Ti₂MnRh₃ in Cmmm, no. 65 / r2SCAN meta-GGA / interband ε2 (3 eV) 26 / interband ε2 (5 eV) 11
Mg₂Au₂Bi in P4/mbm, no. 127 / r2SCAN meta-GGA / interband ε2 (0.5 eV) 76 / interband ε2 (0.75 eV) 53 / interband ε2 (1 eV) 26 / interband ε2 (1.25 eV) 16 / interband ε2 (1.5 eV) 15 / interband ε2 (2 eV) 31
Mn₂As in P4/nmm, no. 129 / r2SCAN meta-GGA / interband ε2 (3 eV) 11 / interband ε2 (5 eV) 8.6
Ba₂CaAu₄Sn₃ in P4̄m2, no. 115 / r2SCAN meta-GGA / interband ε2 (3 eV) 10 / interband ε2 (5 eV) 5.6
YInSn in Cmcm, no. 63 / r2SCAN meta-GGA / interband ε2 (0.5 eV) 72 / interband ε2 (0.75 eV) 46 / interband ε2 (1 eV) 39 / interband ε2 (1.25 eV) 29 / interband ε2 (1.5 eV) 26 / interband ε2 (2 eV) 19
Ba₂GaSn₃ in Pmm2, no. 25 / r2SCAN meta-GGA / interband ε2 (0.5 eV) 37 / interband ε2 (0.75 eV) 26 / interband ε2 (1 eV) 17 / interband ε2 (1.25 eV) 13 / interband ε2 (1.5 eV) 12 / interband ε2 (2 eV) 16
La₄FeBi₂ in I4/mmm, no. 139 / r²SCAN+rVV10 / interband ε2 (0.5 eV) 35 / interband ε2 (0.75 eV) 25 / interband ε2 (1 eV) 16 / interband ε2 (1.25 eV) 15 / interband ε2 (1.5 eV) 14 / interband ε2 (2 eV) 13
Y₄PtSe₃ in Cmmm, no. 65 / r2SCAN meta-GGA / interband ε2 (0.5 eV) 47 / interband ε2 (0.75 eV) 29 / interband ε2 (1 eV) 14 / interband ε2 (1.25 eV) 8.2 / interband ε2 (1.5 eV) 5.8 / interband ε2 (2 eV) 4.3
CoVSe₄ in Cm, no. 8 / r²SCAN+rVV10 / interband ε2 (0.5 eV) 28 / interband ε2 (0.75 eV) 10 / interband ε2 (1 eV) 10 / interband ε2 (1.25 eV) 13 / interband ε2 (1.5 eV) 14 / interband ε2 (2 eV) 16
Ba₃SrNi in Pm3̄m, no. 221 / r2SCAN meta-GGA / interband ε2 (3 eV) 4.2 / interband ε2 (5 eV) 1.7
AgGa₅Al₄ in C2/m, no. 12 / r2SCAN meta-GGA / interband ε2 (3 eV) 13 / interband ε2 (5 eV) 2.5
Ni2NbAl in Fm-3m / r2SCAN meta-GGA / interband ε2 (3 eV) 23 / interband ε2 (5 eV) 6.8
Hf₃GeB in Cmcm, no. 63 / r2SCAN meta-GGA / interband ε2 (0.5 eV) 45 / interband ε2 (0.75 eV) 31 / interband ε2 (1 eV) 24 / interband ε2 (1.25 eV) 21 / interband ε2 (1.5 eV) 21 / interband ε2 (2 eV) 18
SrScSn in P4/nmm, no. 129 / r2SCAN meta-GGA / interband ε2 (0.5 eV) 9.6 / interband ε2 (0.75 eV) 9.2 / interband ε2 (1 eV) 8.9 / interband ε2 (1.25 eV) 7.5 / interband ε2 (1.5 eV) 12 / interband ε2 (2 eV) 15
CaRu2Al10 in Cmcm / r2SCAN meta-GGA / interband ε2 (0.5 eV) 55 / interband ε2 (0.75 eV) 37 / interband ε2 (1 eV) 27 / interband ε2 (1.25 eV) 26 / interband ε2 (1.5 eV) 24 / interband ε2 (2 eV) 30
WRh2Zn in P4/mmm / r2SCAN meta-GGA / interband ε2 (3 eV) 20 / interband ε2 (5 eV) 11